Calculated properties

compound; system; theory; remark; result
AlI₄* → AlI₃* + I* step on the (001) face of Al/Cu-terminated η2-CuAl, indexed with b < c < a; -; RPBE//rev-vdW-DF2; this method puts whole depositions too far uphill; Δ_rE for separately adsorbed species -0.34 eV
reaction SiI₃OC(CH₃)(CHC(CH₃)(O))* ⟶ acac* + SiI₃* on a NiSi(010) slab terminated by Ni and Si (cell axes ordered b < a < c); acac: acetylacetonate; r²SCAN+rVV10//rev-vdW-DF2; "not checked against measurements; a lower, chelated state may have been missed; an adsorbate has partly split"; Δ_rE for separately adsorbed species -1.64 eV
Langmuir–Hinshelwood step H* + Ru(CH₃CH(CH₂)CH₃)Cl(CO)₃* → CH₃CH(CH₃)CH₃* + RuCl(CO)₃* on RuAl(110) (Al/Ru-terminated); -; rev-vdW-DF2; "this method puts whole depositions too far uphill; a ligand is bound by another atom than usual"; Δ_rE for separately adsorbed species -0.18 eV
a-SiBCN containing 8 at.% H (Si₂₈B₂₄N₅₄C₈H₁₀ cell); reaction B-N + CH3OH → B-OCH3 + H-N of one molecule with one B-N bond, reaction at one typical bond 1.51 Å long, with 2 N and 1 C around the attacked boron and 1 B and 2 Si around the outgoing nitrogen, whose remaining bonds lie 124° and 140° from the reacting bond; r²SCAN+rVV10; "this method missed its lab check on reaction energies; the glass is a bond-switching model; this glass's gap and easiest reactions may be those of defects; the attacked bond doesn't fully break"; product-state energy with the free molecule plus empty glass as the zero of energy (negative = more stable) 0.04 eV